Within HSE06 hybrid DFT, a Na–vacancy defect pair (Na_Mg–V_Mg) in magnesium oxide (MgO) (charge 0, spin 3/2, about Cs symmetry, nucleus: Na with 6 O at 2.21 to 2.25 Å, part of the defect, 2.25 Å from the atom with the most spin) (remark: the isotropic part lacks core polarization) is found to have an A(²³Na) principal component of smallest magnitude of -1.28 MHz, a ²³Na A-tensor eigenvalue with the second-largest absolute value of -2.04 MHz and a largest-magnitude principal value of the ²³Na hyperfine tensor of -3.23 MHz.